First-principles data

Formula  Symmetry  Method  Remark  Largest atomic moment [μB]  Magnetisation [T]  Size of the spin polarisation at Fermi level [%]  Lead of parallel spins over the best other order [meV per magnetic atom]
CsTi2AsTe2  P4/mmm  DFT (r2SCAN)  the magnetic order is undecided  0.79  0.12  79  0.0